Simulation summary

We ran PBEsol ΔSCF on r²SCAN+rVV10 geometries on a surface Si atom (bonded to 3 Si, and to C of the adsorbate; 0.3 Å below the adsorbate-free surface's top heavy atom) beside reacted AlHMe2 (split into CH4Al (on Si) and CH3 (on Si)) on adsorbate-free Si(100) with buckled Si-Si dimers in a p(2×2) arrangement (coverage 0.85 per nm²) (remark: its lab check passed, but had no case like this; other products may be lower) and found that its binding energy E_b of the silicon 2p3/2 level with respect to the vacuum level of the surface without adsorbates (calibrated to one measured line) is 104.25 eV and its E_B(Si 2p3/2) − E_B(substrate Si 2p3/2) is -0.09 eV.

When a Si atom (in a molecule with no bond to the surface; bonded to 3 O and C) of intact adsorbed (3-aminopropyl)triethoxysilane on α-cristobalite SiO2(101) with 4.9 single silanols per nm² (coverage 0.61 per nm²) is calculated with HSE06 ΔSCF on r²SCAN+rVV10 geometries (remark: its lab check passed, but had no case like this), the binding energy E_b of the silicon 2p3/2 level with respect to the vacuum level of the surface without adsorbates (calibrated to one measured line) is 107.26 eV and the E_B(Si 2p3/2) − E_B(substrate Si 2p3/2) is -1.43 eV.